Computed values

Q: What does binary-encounter-Bethe (BEB) theory on Hartree-Fock orbitals with an ωB97M-V threshold give for gaseous SiPhCl2 (name: dichloro(phenyl)silicon) (remark: not checked against measurements)?
A: The Maxwell-averaged electron ionisation rate coefficient ⟨σv⟩ at T_e = 2 eV is 6.5e-16 m³/s, the Maxwell-averaged electron ionisation rate coefficient ⟨σv⟩ at T_e = 3 eV is 4.6e-15 m³/s, the Maxwell-averaged electron ionisation rate coefficient ⟨σv⟩ at T_e = 5 eV is 2.8e-14 m³/s and the Maxwell-averaged electron ionisation rate coefficient ⟨σv⟩ at T_e = 10 eV is 1.5e-13 m³/s.

Q: What does r2SCAN meta-GGA give for H_i–O_i in monoclinic HfO2 (charge -1, C1 symmetry, local vibrational mode: the 2nd highest of 3, a bend or wag of H across its bond to O)?
A: The fraction of the mode's kinetic energy localized on the defect's H atom is 0.95 and the fraction of the mode's kinetic energy localized on the defect's O atom is 0.03.

Q: What does PBEsol ΔSCF on r²SCAN+rVV10 geometries give for a surface Si atom (bonded to 3 Co and Si, and to Si of the adsorbate; level with the adsorbate-free surface's top heavy atom) beside intact adsorbed SiCl2 on clean CoSi2(111) surface with Si–Co–Si trilayer termination (coverage 0.91 × 10¹⁴ cm⁻²) (remark: its lab check passed, but had no case like this)?
A: The Si 2p3/2 core-level binding energy (CLBE, Fermi-level reference, aligned to one measured peak) is 99.03 eV and the Si 2p3/2 CLS relative to the substrate component is -0.55 eV.

Q: What does harmonic transition-state theory on rev-vdW-DF2 give for the reaction Cu(cod)* → Cu(cyclo[CH2CH2CHCHCH2CHCHCH])* + H* on Al-terminated θ-CuAl2(001) (cod: 1,5-cyclooctadiene) (remark: this method missed its lab check on barriers; the barrier may be too low, as DFT didn't follow the whole path)?
A: The log10 of the rate constant of the forward reaction in s⁻¹ at 200 °C is 1.8, the log10 of the rate constant of the forward reaction in s⁻¹ at 300 °C is 3.9, the log10 of the rate constant of the forward reaction in s⁻¹ at 400 °C is 5.4 and the base-10 logarithm of the per-site reverse rate constant in s⁻¹ at 300 °C and unit coverages is 4.0.

Q: What does r²SCAN-D4 on a saddle from the learned potential OrbMol-v2 give for the gas-phase oxidative addition MoBr4 + SiH4 → MoH(SiH3)Br4 (remark: not checked against measurements; DFT didn't confirm this saddle)?
A: The electronic energy of the singlet transition state relative to the separated reactants is 85.2 kJ mol⁻¹.

Task: estimate the r²SCAN + transition-state theory with r²SCAN vibrations result for Ir_i in Ir1 Si1 (space group Pnma) (remark: this method missed its lab check on diffusion in compounds; the perfect crystal would probably distort at 0 K; a lower path may exist; the crystal distorts easily, so it may depend on the cell).
Answer: log₁₀ of the defect's own diffusivity parallel to a (cm²/s, not multiplied by defect concentration) at 300 °C -20.2

Task: estimate the r²SCAN+rVV10 result for a free-standing (110) film of 10 cation layers cut from zinc blende (F-43m) AlN (indexed with a = 4.4 Å, b = 4.4 Å, c = 4.4 Å, (2×2) slab, each surface with 3 adsorbed H2O per 54 Å²) (remark: not checked against measurements).
Answer: energy with respect to bulk wurtzite (P63mc) and gas-phase H2O at 0 K -25.5 meV per cation and energy of the crystal that it was cut from relative to the bulk wurtzite (P63mc) phase 47.6 meV per cation

Task: estimate the PBEsol on HSE06 geometries result for Al_C in diamond (C) (charge 0, spin 1/2, about C3v symmetry, nucleus: C with 3 C at 1.49 to 1.50 Å and 1 Al at 1.84 Å, with the most spin).
Answer: ¹³C Fermi contact term a 19.8 MHz, dipolar part of the ¹³C hyperfine interaction, (A∥ − A_iso)/2 29.5 MHz and local spin population from Voronoi analysis 0.238 electrons

Q: What does a collision-limit estimate on ωB97M-V//PBE0-D3(BJ) give for the gas-phase reaction FeBr2 → FeBr + Br (remark: not checked against measurements; unsure, as CCSD(T) disagrees; a ground state's spin is unsure)?
A: The log10 k_∞ (s⁻¹), upper bound, 200 °C is -25.7, the log10 k_∞ (s⁻¹), upper bound, 300 °C is -18.4 and the log10 k_∞ (s⁻¹), upper bound, 400 °C is -13.2.

Q: What does ωB97M-V//ωB97X-D3(BJ) give for the gas-phase ion-pair dissociation e⁻ + Ir(O)H2 → IrH2⁺ + O⁻ + e⁻ (remark: not checked against measurements)?
A: The thermochemical threshold E_th(0 K) is 11.69 eV.

Q: What does HSE06 (partly with r²SCAN force constants) + T-matrix and Boltzmann transport give for Hf_Be in wurtzite BeO (direction-averaged, defect charge +2, carrier-phonon scattering not included) (remark: the same calculation in r2SCAN missed its lab check on dopants that give free carriers; the defect's scattering is probably a little low; rough, as a distortion around the defect is nearly unstable)?
A: The lattice contribution to the thermal conductivity at 300 K with 1 × 10¹⁷ defects per cm³ is 380 W/m·K, the phononic thermal conductivity at 300 K with 1 × 10¹⁸ defects per cubic centimeter is 366 W/m·K, the κ_L at 300 K with 1 × 10¹⁹ defects/cm³ is 298 W/m·K, the lattice contribution to the thermal conductivity at 300 K with 1 × 10²⁰ defects per cm³ is 127 W/m·K and the 300 K lattice thermal conductivity at a defect density of 1E21 cm-3 is 24.7 W/m·K.

Q: What does rev-vdW-DF2 give for an adatom of K on free-standing monolayer h-BN (remark: the conduction band edge is a weakly bound state; such values missed their lab check)?
A: The (+/0) charge transition level below the CBM is 1.99 eV.

Task: estimate the B2GP-PLYP-D3(BJ)//ωB97X-D3(BJ) result for the gas-phase dissociative ionization e⁻ + AlMe3(py) → AlMe2(py)⁺ + CH3 + 2 e⁻ (py: pyridine) (remark: not checked against measurements).
Answer: thermochemical threshold E_th(0 K) 7.94 eV

Q: What does r²SCAN+rVV10//rev-vdW-DF2 give for an adsorbed OH layer on Sc/Si-terminated ScSi(010) (lattice constants c < a < b) (A = 1.16 nm²) (remark: not checked against measurements; the surface itself rearranges)?
A: The adsorbate formation energy averaged over the layer, 6.9 nm⁻², with chemical potentials set by H2O(g) and H2(g) is -1.72 eV, the adsorbate formation energy averaged over the layer, 8.6 nm⁻², with chemical potentials set by H2O(g) and H2(g) is -1.71 eV, the adsorbate formation energy averaged over the layer, 10.3 nm⁻², with chemical potentials set by H2O(g) and H2(g) is -1.68 eV, the adsorbate formation energy averaged over the layer, 12.0 nm⁻², with chemical potentials set by H2O(g) and H2(g) is -1.62 eV and the adsorbate formation energy averaged over the layer, 13.8 nm⁻², with chemical potentials set by H2O(g) and H2(g) is -1.56 eV.

Q: What does ωB97M-V//ωB97X-D3(BJ) give for dissociative electron attachment to gas-phase SiHClBr yielding SiHCl⁻ + Br (remark: not checked against measurements)?
A: The thermochemical threshold E_th(0 K) is 1.43 eV.

Task: estimate the HSE06 on r²SCAN geometries result for an O atom (bonded to 2 Ga and 2 Zn; 2.66 Å from the defect) at an O vacancy (charge 0; the missing O was bonded to 2 Ga and 1 Zn; nearest metals Ga at 1.3 Å, Ga at 1.7 Å, Zn at 2.3 Å, Ga at 3.1 Å and Zn at 3.1 Å) in amorphous indium gallium zinc oxide with an atomic ratio of In:Ga:Zn = 1:3:6 (remark: such values missed their lab check; a learned potential made the glass).
Answer: oxygen-17 quadrupolar coupling C_Q -2.09 MHz